First-principles data

compound; system; method; remark; result
bare Cu(111) surface; "reaction [C2H5O]* + HfCp(NMe2)3 → NMe2* + [C2H5O]Hf(C5H5)(NMe2)2 (HfCp(NMe2)3 = (cyclopentadienyl)tris(dimethylamido)hafnium) at a full inhibitor layer of ethanol (bound by EtOH → C2H5O* + ½ H2; 4.7 per nm²), 1.48 nm² surface unit cell"; r2SCAN+rVV10; "not checked against measurements; the separated products may be too high"; reaction energy (from the separated reactants to the separated products) 0.97 eV
SiHF3* → SiF3* + H* on Co/Si-terminated CoSi(100); -; harmonic transition-state theory on rev-vdW-DF2; this method missed its lab check on barriers; "log10 of the forward rate constant in s⁻¹ (200 °C) 11.7; log10 of the forward rate constant in s⁻¹ (300 °C) 12.0; log10 of the forward rate constant in s⁻¹ (400 °C) 12.2; log10 of the backward rate constant in s⁻¹ (300 °C, per site at unit coverages) 11.5; log10 of the reaction probability per collision from the gas (300 °C) 0.0"
Si; Cl(Si) defect, total magnetic moment 0 μB for q = +1 and 1 μB for q = 0; DD-r2SCAN; "the spin is unsure; may be a broken-symmetry spin state; such values missed their lab check"; "relaxation energy (charge +1, from the geometry of charge 0) 0.18 eV; Huang Rhys factor (charge +1, from the geometry of charge 0) 9.9; effective phonon energy (charge +1, along the +1/0 configuration coordinate) 18 meV; relaxation energy (charge 0, from the geometry of charge +1) 0.15 eV; Huang Rhys factor (charge 0, from the geometry of charge +1) 8.0; effective phonon energy (charge 0, along the +1/0 configuration coordinate) 18 meV"
zirconium substituting for tungsten next to one hydrogen adatom in free-standing monolayer 2H-WS2; -; HSE06; "the same atoms are lower as another defect; not checked against measurements"; formation energy when neutral (from hcp Zr, H2 gas and bcc W) -0.17 eV
Si36N22C28H54 model of a-SiCN:H at 39 at% H; reaction Si-C + HBr → Si-Br + H-C of one molecule with one Si-C bond, at one 1.87 Å bond picked for a low product, with the attacked Si bonded to 1 H, 1 N and 2 C, and the leaving C to 4 Si at angles of 104°, 108° and 129° to the bond; r2SCAN+rVV10; the glass is a bond-switching model; "zero-point correction to the energy of the molecule beside the bond before it reacts (relative to the free gas and the empty glass) 0.03 eV; zero-point correction to the reaction energy (from the free gas and the empty glass) 0.15 eV"
amorphous form of Ga2O3; "H atom (of a hydroxyl; nearest O at 0.994 and 1.69 Å; its O has Ga at 1.86 Å (which has 4 O), Ga at 1.96 Å (5 O)) at interstitial H (charge +1; as a hydroxyl; nearest metals Ga at 2.4 Å, Ga at 2.5 Å, Ga at 2.6 Å, Ga at 2.7 Å and Ga at 3.2 Å)"; LAK on r2SCAN geometries; "such values missed their lab check, which had only other elements; a learned potential made the glass"; "quadrupole coupling C_Q of ²H 0.203 MHz; field-gradient asymmetry η 0.05"
perovskite SrTiO3; (111) film at +2% biaxial strain, space group Cc, pseudocubic axes a ≤ b ≤ c; PBEsol on r2SCAN+rVV10 geometries; "not checked against measurements; functionals give different space groups"; "mean Born effective charge of Sr along a 2.55 e; mean Born effective charge of Sr along b 2.55 e; mean Born effective charge of Sr along c 2.55 e; mean Born effective charge of Ti along a 6.55 e; mean Born effective charge of Ti along b 6.68 e; mean Born effective charge of Ti along c 6.71 e"
pristine Mo(110); ordered monolayer of the phosphonic acid C8H19O3P (R-PO(OH)2 → RPO3* + H2, R = octyl), coverage 3.58 molecules nm⁻², 1 per surface cell; rev-vdW-DF2; this kind of calculation missed its lab check; monolayer thickness (from the uncoated surface's top atom to the molecules', not counting H) 9.6 Å